First-principles data

| formula | symmetry | system | functional | remark | result |
|---|---|---|---|---|---|
| W3MoO12 | I4mm | +2% biaxial strain in the (110) plane | hybrid DFT (HSE06) | - | calculated VBM–CBM gap 1.44 eV |
| Cd2WNbN4 | #187 | under an applied pressure of 5 GPa | DFT (r2SCAN) | - | mean atomic volume 11.4 Å^3/atom |
| HfMnTe4 | #164 | - | PBEsol+DMFT | - | calculated VBM–CBM gap 0.00 eV |
| RaAgSF | #129 | - | hybrid DFT (HSE06) | - | mean atomic volume 22.5 Å^3/atom |
| TaW3S7Te | #156 | - | rVV10 | - | K_0 57 GPa |
| CH5NS2 | #7 | under an applied pressure of 4 GPa | HSE06+D3 | - | calculated VBM–CBM gap 2.18 eV |
| MnAu2Ga | #225 | - | AM05 | - | net spin moment 1.01 μ_B/atom |
| Ga2Al4P5As | Cm | +3% biaxial strain in the (001) plane | DFT (r2SCAN) | - | mean atomic volume 21.6 Å^3/atom |
| Pd3Au2In2 | #12 | - | DFT (LDA) | - | density of states N(E) averaged over approximately E_F ± 0.2 eV 0.306 states/eV per atom |
| Ni3Se | #63 | - | DFT-PBEsol | doubtful | lattice parameter b 5.686 Å |
| C4H12CuN2O4 | #14 | under an applied pressure of 2 GPa | rVV10 | doubtful: two programs disagree under rVV10 | average electron effective mass 4.12 m0 |
| Cd2Hg2Se3Te | P3m1 | - | WC | - | 589 nm reflectivity 29.79 %; real part of the complex refractive index at 589 nm 3.225; optical constant k at λ = 589 nm 0.723; real part of the complex refractive index at 193 nm 1.741; optical constant k at λ = 193 nm 1.896 |
| WMoRuNi | Pmm2 | - | DFT-PBEsol | - | calculated VBM–CBM gap 0.00 eV |
| Ag2Sn3GeAs6 | #1 | - | DFT (r2SCAN) | - | formation enthalpy -0.03 eV per atom |
| PtHgF6 | #148 | cell parameters taken from NiHgF6 | SevenNet-l3i5+D3(BJ) (machine-learned potential) | - | Hill shear modulus 13.92 GPa; E_VRH 38.88 GPa; C11 91.86 GPa; C12 59.48 GPa; C13 53.42 GPa; C33 63.55 GPa |
| MoPO5 | C2/c | at 4 GPa | PBEsol+DMFT | - | maximum long-time d-shell magnetic moment in the paramagnetic phase 0.742 μ_B; max. d-shell μ_inst 1.675 μ_B; quasi-particle mass in units of the bare band mass 1.949 |